hydroxylated monoclinic HfO2(-111), with 2.3 terminal OH and 2.3 bridging OH per nm², (cyclopentadienyl)tris(dimethylamido)hafnium adsorbed, 1.31 nm² cell, gas at 10 Pa | transition-state theory on rev-vdW-DF2//r²SCAN+rVV10 (remark: not checked against measurements) | log₁₀ of the equilibrium fractional surface coverage of the undissociated molecule at 250 °C, reactions excluded -9.3